Simulation summary

In the lab, TiC (Fm-3m) shows a mean surface energy of 1.19 J/m² (face).
Task: estimate the DFT (PBE) result for the (001) face of cubic titanium carbide (film thickness 8.6 Å).
Answer: surface energy 1.71 J/m2

Task: estimate the MACE-MPA-0 (machine-learned potential) result for the (010) surface of PtNiGe2 in Pmc21 (17.9 Å film).
Answer: surface energy 1.34 J/m2

Task: estimate the r2SCAN meta-GGA result for the (110) face of dreyerite (bismuth vanadate) (film thickness 5.2 Å).
Answer: surface energy 0.51 J/m2

Q: What does PET-OMat-S (machine-learned potential) give for the (0001) surface of V3S4 in P63/m (4.8 Å film)?
A: The surface energy is 0.84 J/m2.

Q: What does DFT (PBE) give for the (10-10) surface of TlIn in R-3m (4.0 Å film)?
A: The surface energy is 0.32 J/m2.

Q: What does PET-OMat-S (machine-learned potential) give for the (100) face of Co1 Pd1 in C2/m, monoclinic (film thickness 8.7 Å)?
A: The surface energy is 1.51 J/m2.

Q: What does DFT (PBEsol) give for the (100) face of Ge1 Sc2 Te4 in I-4m2, tetragonal (film thickness 8.9 Å) (remark: doubtful: it includes the strain energy of another functional's geometry)?
A: The surface energy is 0.36 J/m2.

Q: What does DFT (PBEsol) give for the (001) face of F1 Li4 N1 in I41/a, tetragonal (film thickness 9.8 Å)?
A: The surface energy is 0.79 J/m2.

Task: estimate the DFT-LDA result for the (100) surface of HfO2 in Pca21 (5.3 Å film) (remark: doubtful: it includes the strain energy of another functional's geometry).
Answer: surface energy 1.78 J/m2

Task: estimate the BLYP result for the (010) face of Mg1 Si1 in P-1, triclinic (film thickness 11.5 Å) (remark: doubtful: it includes the strain energy of another functional's geometry).
Answer: surface energy 0.42 J/m2

Experimentally, Ti (phase not stated) has a mean surface energy of 1.7 J/m² (high temperature, printed temperature unit doubtful).
Q: What does rev-vdW-DF2 give for the (110) surface of Ti in Fm-3m (5.7 Å film) (remark: doubtful: it includes the strain energy of another functional's geometry)?
A: The surface energy is 2.09 J/m2.

Task: estimate the DFT (PBEsol) result for the (100) face of RuS2 (ruthenium disulfide) in Pnnm, orthorhombic (film thickness 4.5 Å).
Answer: surface energy 2.11 J/m2

Q: What does revPBE give for the (001) surface of rock-salt SnTe in Fm-3m (6.3 Å film) (remark: doubtful: it includes the strain energy of another functional's geometry)?
A: The surface energy is 0.06 J/m2.

Task: estimate the DFT (PBE) result for the (010) face of Hf1 N3 Nb1 Zr1 in Imm2, orthorhombic (film thickness 9.0 Å).
Answer: surface energy 1.41 J/m2

Task: estimate the DFT-LDA result for the (100) face of Ir1 S1 Sb1 in Pmn21, orthorhombic (film thickness 9.6 Å).
Answer: surface energy 1.73 J/m2

Q: What does DFT-LDA give for the (11-20) face of B1 Ga1 N2 in P3m1, trigonal (film thickness 8.6 Å) (remark: doubtful: it includes the strain energy of another functional's geometry)?
A: The surface energy is 0.65 J/m2.